| Crystal | Case | Method | Remark | μ of the departing fragment within its integration spheres at 14.43 fs [μB] | μ of the departing fragment within its integration spheres at 27.44 fs [μB] | μ of the departing fragment within its integration spheres at 45.32 fs [μB] | μ of the departing fragment within its integration spheres at 69.32 fs [μB] | μ of the departing fragment within its integration spheres at 96.31 fs [μB] | μ of the departing fragment within its integration spheres at 135.31 fs [μB] |
|---|---|---|---|---|---|---|---|---|---|
| rearranged form of bare monoclinic HfO2(001), then modified (O replaced by 2 Cl: 2.8 per nm²) | recoil ejection of Hf from the surface, kick along the outward normal to the Hf atom, which has 4 Hf-O and 2 Hf-Cl bonds to the surface and lies 3.39 Å below the highest atom, 1.06 nm² cell at 0 K, one trajectory after a recoil of 15.22 eV, the departing fragment being the kicked atoms with any ligands that hung on them, less any that have broken away | r2SCAN molecular dynamics | may be off, as the trajectory didn't conserve energy well | 0.00 | 0.00 | 0.00 | 0.00 | 0.00 | 0.00 |